Computed values

* Hf$_3$Ru$_2$Pd, thin (101)-oriented layer, approx. thickness: 12 Å, orientation: {310} (parent cubic basis), substitution: Co for outermost Ru: DFT-r2SCAN (remark: doubtful) work function 4.01 eV
* Mg$_3$Si$_2$, thin (100)-oriented layer, thickness of about 8 Å, with substitution of the outermost Mg by In: TM work function 3.85 eV
* Ta3Mo3C4 in P4mm, (110) surface, 4.4 Å film: r²SCAN+SOC work function 3.59 eV
* Zr$_8$Au in #139, (110) slab, 13.5 Å thick film: DFT-HSE06 work function 3.74 eV
* SrMg2Rh in Cmcm, (001) surface, 16.0 Å film: r²SCAN+SOC work function 3.32 eV
* Pt2ZnGa2 in P4/mbm, (100) surface, 10.4 Å film: r²SCAN+SOC work function 4.89 eV
* La3FeAu in C2/m, (010) surface, 7.7 Å film: HISS (remark: doubtful) work function 2.57 eV
* PbCdSn$_2$S$_4$ in #6, 2D form, 2 monolayers: r²SCAN+rVV10 (remark: doubtful) work function 2.93 eV
* TaIr in #51, (001) slab, 4.8 Å thick film: DFT-r2SCAN (remark: doubtful) work function 4.55 eV
* YFeGe in #139, (100) slab, 4.0 Å thick film: DFT-r2SCAN (remark: doubtful) work function 3.48 eV
* RhPdO$_2$ delafossite, (10$\bar{1}$0) slab, 4.4 Å thick film: DFT-PBEsol work function 5.72 eV
* LaYGa$_2$ in #123, (110) slab, 20.5 Å thick film: DFT-PBEsol work function 3.21 eV
* Zr$_2$PtGa$_2$ in #127, (100) slab, 13.0 Å thick film: DFT-HSE06 work function 3.52 eV
* MoIr$_2$Al in #123, (110) slab, 6.0 Å thick film: HISS work function 4.84 eV
* MoReS$_3$Se in #10, 2D form, 1-layer-thick film: v2-sregTM (remark: doubtful) work function 4.74 eV
* BaSr$_2$Cu in #166, (11$\bar{2}$0) slab, 6.5 Å thick film: DFT-PBEsol work function 2.61 eV
* Au3AgZn4 in R-3m, (11-20) surface, 11.0 Å film: DFT-PBEsol work function 4.78 eV
* Ru2CuO6 in P42/mnm, (100) surface, 6.7 Å film: vdW-DF (remark: doubtful) work function 6.15 eV
* ThSi2 in P6/mmm, (10-11) surface, 10.7 Å film: DFT-HSE06 work function 3.78 eV
* Ti2Nb in I4/mmm, (001) surface, 8.7 Å film: HISS work function 3.36 eV
* TiMnRuAl in #216, (110) slab, 8.4 Å thick film: DFT-r2SCAN (remark: doubtful) work function 4.63 eV
* HfPdAgIn in #216, (110) slab, 7.0 Å thick film: r²SCAN+rVV10 work function 4.43 eV
* TaRuAu in #107, (100) slab, 13.2 Å thick film: r²SCAN+rVV10+SOC work function 4.22 eV
* gallium antimonide in #119, (100) slab, 8.2 Å thick film: DFT-HSE06 work function 4.47 eV [lab value: GaSb (F-43m): work function = 4 eV (single crystal, (100) face, p-type)]